DFT results

- Ru2PAs (Pmn21), (010) face, 5.6 Å thick: PW91 work function φ 4.60 eV